{"compound": "rhombohedral Bi1 Sb1 Se4 Sn1", "space_group": "R3m", "method": "PBE0", "calculated direct band gap [eV]": 0.940}
{"compound": "thortveitite-type magnesium pyroarsenate", "system": "(110) facet, 15.5 Å thin film", "method": "PBE", "remark": "doubtful: the cells may differ in a second way, such as a distortion that only some of them made, so their differences needn't come from the stated change", "ionization potential [eV]": 7.60}
{"compound": "Cd2PI", "space_group": "P3m1", "system": "(11-20) surface, 6.5 Å film", "method": "PBEsol", "calculated direct band gap [eV]": 1.542}
{"compound": "trigonal N3 V2", "space_group": "P-3m1", "system": "nickel on the vanadium site (Ni_V), 1-in-14 replacement", "method": "PBEsol", "density of states within about 0.4 eV of the Fermi energy [states/eV per atom]": 0.438}